With transition-state theory on HSE06-D3(BJ)//r2SCAN+rVV10 with a ωB97M-V cluster correction, we obtain for the reaction GeH3Cl(g) → GeH3* + Cl* (dissociative adsorption) at the two atoms of one dimer (bare Si and bare Si) on otherwise saturated H/Si(001)-(2×1) surface (2.36 nm² surface cell) (remark: r2SCAN+rVV10 missed its lab check on barriers) a common logarithm of the reaction rate in s⁻¹ per open site under 1 Torr of reactant gas at 600 °C of 4.1, a common logarithm of the reaction rate in s⁻¹ per open site under 1 Torr of reactant gas at 800 °C of 3.8, a common logarithm of the reaction rate in s⁻¹ per open site under 1 Torr of reactant gas at 1000 °C of 3.6, a decadic logarithm of the unimolecular rate constant (s⁻¹) for reaction of the adsorbed complex at 400 °C of 10.9, a decadic logarithm of the unimolecular rate constant (s⁻¹) for reaction of the adsorbed complex at 600 °C of 11.2 and a decadic logarithm of the unimolecular rate constant (s⁻¹) for reaction of the adsorbed complex at 800 °C of 11.4.